{"compound": "amorphous HfO2 with 6.7 OH/nm²", "system": "reaction O-H* + HfCp(OMe)3 → O-Hf(C5H5)(OMe)2* + MeOH (HfCp(OMe)3 = (cyclopentadienyl)trimethoxohafnium) at a full inhibitor layer of aniline (bound by aniline + OH* → C6H6N* + H2O; 4.2 per nm²), less one molecule per cell,, 1.19 nm² cell", "method": "r2SCAN+rVV10", "remark": "not checked against measurements; one patch of a glass that a learned potential made", "reaction energy to the adsorbed products, relative to the separated reactants [eV]": -1.56, "reaction energy from the separated reactants to the separated products [eV]": -0.90}
{"compound": "amorphous SiO2 with 4.1 OH/nm²", "system": "reaction O-[C3H9Si]* + Si(NCO)4 → O-Si(NCO)3* + [C3H9Si]NCO at a full inhibitor layer of (dimethylamino)trimethylsilane (bound by SiMe3(NMe2) + H* → SiC3H9* + C2H7N; 2.8 per nm²), 1.45 nm² cell", "method": "optB88-vdW//r2SCAN+rVV10", "remark": "not checked against measurements; one patch of a glass that a learned potential made; the slab has a lower form", "reaction energy to the adsorbed products, relative to the separated reactants [eV]": -0.88}
{"compound": "TiN (100), bare", "system": "reaction [C5H8N]* + Ru(EtCp)2 → EtCp* + [C5H8N]Ru(EtCp)* (Ru(EtCp)2 = bis(ethylcyclopentadienyl)ruthenium) at a full inhibitor layer of pentanenitrile (bound by BuCN → C5H8N* + ½ H2; 2.8 per nm²), less one molecule per cell,, 1.78 nm² cell", "method": "optB88-vdW//r2SCAN+rVV10", "remark": "not checked against measurements", "reaction energy to the adsorbed products, relative to the separated reactants [eV]": -0.26}
{"compound": "bare Ru(0001) surface", "system": "reaction Ru(tmm)(CO)3 → C7H5O3Ru* + H* (by C-H scission; Ru(tmm)(CO)3 = tricarbonyl(trimethylenemethane)ruthenium) at a full inhibitor layer of phenylphosphonic acid (bound by PhPO3H2 → PC6H6O3* + ½ H2; 1.9 per nm²), 1.57 nm² cell", "method": "optB88-vdW//r2SCAN+rVV10", "remark": "not checked against measurements; the inhibitors move aside, over an unknown barrier", "reaction energy to the adsorbed products, relative to the separated reactants [eV]": 0.70}
{"compound": "bare W(110) surface", "system": "reaction WF6 → WF5* + F* at a full inhibitor layer of acetic acid (bound by AcOH → C2H3O2* + ½ H2; 7.4 per nm²), less one molecule per cell,, 1.48 nm² cell", "method": "optB88-vdW//r2SCAN+rVV10", "remark": "not checked against measurements; the inhibitors move aside, over an unknown barrier", "reaction energy to the adsorbed products, relative to the separated reactants [eV]": -0.01}
{"compound": "(110)-oriented Mo with a (2×1) superstructure of O in threefold hollows (one O per two surface Mo atoms)", "system": "reaction RuCp2 → C10H9Ru* + H* (by C-H scission, with the H going to the surface's O; RuCp2 = bis(cyclopentadienyl)ruthenium), 1.12 nm² cell", "method": "rev-vdW-DF2//r2SCAN+rVV10", "remark": "not checked against measurements", "reaction energy to the adsorbed products, relative to the separated reactants [eV]": -0.39}
{"compound": "bare Cu(111) surface", "system": "reaction RuO4 → RuO3* + O* at a full inhibitor layer of 1-octanethiol (bound by OctSH → C8H17S* + ½ H2; 6.1 per nm²), less one molecule per cell,, 1.48 nm² cell", "method": "optB88-vdW//r2SCAN+rVV10", "remark": "not checked against measurements", "reaction energy to the adsorbed products, relative to the separated reactants [eV]": -2.00}
{"compound": "amorphous MoO3 with a surface OH density of 4.1 per nm², a proxy for native molybdenum oxide, with the product of O-H* + MoOF4 → O-MoOF3* + HF in place", "system": "reaction MoOF3* + H2 → MoHF3(OH)*, 1.46 nm² cell", "method": "ωB97M-V//r2SCAN+rVV10", "remark": "not checked against measurements; one patch of a glass that a learned potential made; the precursor's own reaction is doubtful", "reaction energy to the adsorbed products, relative to the separated reactants [eV]": 0.98}